DFT results

Task: estimate the optB88-vdW//rev-vdW-DF2 result for the reaction HCOOH* → HCO* + OH* on Rh(111) precovered with 3.0 PF3 per nm² (1.01 nm² cell) (remark: the same calculation in rev-vdW-DF2 missed its lab check on clean surfaces' barriers; the barrier may be too high, as the path starts above the reactants' lowest state; the clean surface's value is doubtful).
Answer: energy of the transition state less that on the clean surface, both relative to the gas -0.03 eV

Q: What does optB88-vdW//rev-vdW-DF2 give for the reaction Ni(dmap)2* → Ni(CH3N(CH3)CH2C(CH3)O)(dmap)* + H* on Ni/Si-terminated NiSi(111) precovered with 2.6 N(CH3)2 per nm² (1.54 nm² cell, dmap: 1-dimethylamino-2-propoxide) (remark: the same calculation in rev-vdW-DF2 missed its lab check on clean surfaces' barriers; the layer rearranges into a higher form than its reference, and a lower one may exist; a lower path, on which other bonds change too, may exist; the clean surface was searched harder than the layer)?
A: The energy of the transition state less that on the clean surface, both relative to the gas is 2.15 eV.

Task: estimate the rev-vdW-DF2 result for dissociation of adsorbed SiHCl3 into SiCl3* and H* on the Co/Si-terminated (100) surface of CoSi at a Cp precoverage of 1.9 nm⁻² (surface cell area 1.56 nm²) (remark: this method missed its lab check on clean surfaces' barriers; it binds differently on the clean surface; the clean surface's cell may differ in width; the clean surface's value is doubtful).
Answer: energy of the transition state less that on the clean surface, both relative to the gas 0.96 eV

Task: estimate the r2SCAN+rVV10//rev-vdW-DF2 result for MoO(ads) → Mo(ads) + O(ads) on Mo3Si(110) (Si termination) with 14.8 Si nm⁻² preadsorbed (surface cell area 1.35 nm²) (remark: the same calculation in rev-vdW-DF2 missed its lab check on clean surfaces' barriers; the layer has a lower arrangement that the search missed; the barrier may be too high, as the path starts above the reactants' lowest state; the saddle has no imaginary mode on a rigid slab; a lower path, on which other bonds change too, may exist).
Answer: energy of the transition state less that on the clean surface, both relative to the gas -0.77 eV

Task: estimate the optB88-vdW//rev-vdW-DF2 result for the reaction Si3H8* → SiH3SiH2* + SiH3* on Ru/Si-terminated CsCl-type RuSi(110) precovered with 6.2 CO per nm² (surface cell area 0.97 nm²) (remark: the same calculation in rev-vdW-DF2 missed its lab check on clean surfaces' barriers; the barrier may be too high, as the path starts above the reactants' lowest state; the saddle has no imaginary mode on a rigid slab; the surface itself rearranges; the clean surface was searched harder than the layer).
Answer: energy of the transition state less that on the clean surface, both relative to the gas 2.33 eV

Task: estimate the optB88-vdW//rev-vdW-DF2 result for the reaction SiH4* + Cl* → SiH3* + HCl* on Si-terminated MnP-type RhSi(011) (axes b < a < c) precovered with 8.8 Cl per nm² (surface cell area 1.58 nm²) (remark: the same calculation in rev-vdW-DF2 missed its lab check on clean surfaces' barriers; DFT didn't follow the whole path; it binds differently on the clean surface).
Answer: energy of the transition state less that on the clean surface, both relative to the gas 0.73 eV

Task: estimate the r2SCAN+rVV10//rev-vdW-DF2 result for the reaction Ti(CH3CH(CH3)O)4* → Ti(CH3CH(CH3)O)3(CH3C(CH3)O)* + H* on Si-terminated C54-TiSi2(111) precovered with 3.3 N(CH3)2 per nm² (1.82 nm² cell) (remark: the same calculation in rev-vdW-DF2 missed its lab check on clean surfaces' barriers; it binds differently on the clean surface).
Answer: energy of the transition state less that on the clean surface, both relative to the gas 1.78 eV

Task: estimate the optB88-vdW//rev-vdW-DF2 result for the reaction Ru(acac)2(CO)2* + O* → Ru(acac)2(CO)* + CO2* on Ru(0001) precovered with 7.5 O per nm² (1.59 nm² cell, acac: acetylacetonate) (remark: the same calculation in rev-vdW-DF2 missed its lab check on clean surfaces' barriers; only an estimate, as no saddle converged; the clean surface's cell may differ in width; the clean surface's value is doubtful).
Answer: energy of the transition state less that on the clean surface, both relative to the gas 2.22 eV

Q: What does rev-vdW-DF2 give for H loss from Si2H6* to give SiH3SiH2* and H* on the Si-terminated (10-12) facet of NbSi2 already carrying 16.3 F adatoms per nm² (surface cell area 1.53 nm²) (remark: this method missed its lab check on clean surfaces' barriers; the layer has a lower arrangement that the search missed; the surface itself rearranges; the layer rearranges into a higher form than its reference, and a lower one may exist; may include a further rebuilding of the surface; it binds differently on the clean surface)?
A: The energy of the transition state less that on the clean surface, both relative to the gas is 2.23 eV.

Q: What does optB88-vdW//rev-vdW-DF2 give for the reaction SiH3N(CH3)2* → SiH2N(CH3)2* + H* on Si-terminated TaSi2(10-12) precovered with 7.9 Br per nm² (1.53 nm² cell) (remark: the same calculation in rev-vdW-DF2 missed its lab check on clean surfaces' barriers; the layer has a lower arrangement that the search missed; the surface itself rearranges; the layer rearranges into a higher form than its reference, and a lower one may exist; may include a further rebuilding of the surface; it binds differently on the clean surface)?
A: The energy of the transition state less that on the clean surface, both relative to the gas is 2.35 eV.

Q: What does r2SCAN+rVV10//rev-vdW-DF2 give for the reaction CH2CHCH2* → CH2CHCH* + H* on Ni-terminated δ-Ni2Si(100) (axes b < a < c) precovered with 11.5 Si per nm² (1.05 nm² cell) (remark: the same calculation in rev-vdW-DF2 missed its lab check on clean surfaces' barriers; the barrier may be too high, as the path starts above the reactants' lowest state; the surface itself rearranges)?
A: The energy of the transition state less that on the clean surface, both relative to the gas is 0.09 eV.

Task: estimate the rev-vdW-DF2 result for the reaction O2* → 2 O* on Ir(111) precovered with 1.9 hfac per nm² (1.61 nm² cell, hfac: hexafluoroacetylacetonate) (remark: this method missed its lab check on clean surfaces' barriers; the clean surface's cell may differ in width).
Answer: energy of the transition state less that on the clean surface, both relative to the gas 0.13 eV

Task: estimate the RPBE//rev-vdW-DF2 result for the reaction Si3H8* → SiH3SiH2* + SiH3* on Si-terminated PtSi(011) (axes b < a < c) precovered with 6.3 Cl per nm² (surface cell area 1.58 nm²) (remark: the clean surface was searched harder than the layer).
Answer: energy of the transition state less that on the clean surface, both relative to the gas 2.00 eV

Q: What does optB88-vdW//rev-vdW-DF2 give for the reaction Mo((CH3)3CN)2Cl2* + Al* → Mo((CH3)3CN)2Cl* + AlCl* on Mo(110) precovered with 14.3 Al per nm² (surface cell area 1.75 nm²) (remark: the same calculation in rev-vdW-DF2 missed its lab check on clean surfaces' barriers; the clean surface was searched harder than the layer; the clean surface's cell may differ in width; the clean surface's value is doubtful)?
A: The energy of the transition state less that on the clean surface, both relative to the gas is 3.06 eV.

Task: estimate the RPBE//rev-vdW-DF2 result for the reaction Cu(P(CH3)3)(acac)* → Cu(P(CH3)3)* + acac* on Al-terminated θ-CuAl2(001) precovered with 21.9 Cu per nm² (1.83 nm² cell, acac: acetylacetonate) (remark: the saddle has no imaginary mode on a rigid slab; the surface itself rearranges; counts from the reactant's rearranged layer; the layer is metastable; the clean surface's value is doubtful).
Answer: energy of the transition state less that on the clean surface, both relative to the gas 1.49 eV